| Crystal | Symmetry | System | Functional | E_surf [J/m^2] |
|---|---|---|---|---|
| alpha-BaAl2Ge2 | - | (001)-oriented surface | r2SCAN | 0.77 |
| gamma-titanium aluminide | P4/mmm | (001)-oriented surface | PBE | 2.14 |
| orthorhombic Ba1 Ge1 Li2 | Pmmn | (111)-oriented surface | PBE | 0.52 |
| tetragonal Cs1 Rh1 Sn4 | I4/mcm | (001)-oriented surface | PBE | 0.21 |
| Ca2GaON | P4/nmm | (111) surface | r2SCAN | 0.80 |
| A15 Mo3Sn | Pm-3n | (211)-oriented surface | r2SCAN | 2.32 |
| Ba2Pb2Ti3O10 | C2 | (001) surface | r2SCAN+rVV10 | 0.47 |
| orthorhombic H1 Ni1 Zr1 | Cmcm | (130)-oriented surface, non-spin-polarized | r2SCAN | 1.55 |
| rhombohedral Mo6 S8 Sb1 | R-3 | (11-20)-oriented surface | r2SCAN | 0.52 |
| monoclinic Ac1 B2 C2 Th1 | C2/m | (11-1)-oriented surface | r2SCAN | 1.11 |
| tetragonal As6 Co4 K3 W2 | I4/mmm | (001)-oriented surface, non-spin-polarized | r2SCAN | 0.40 |
| orthorhombic Ge4 La3 Mg4 | Immm | (011)-oriented surface | r2SCAN | 0.82 |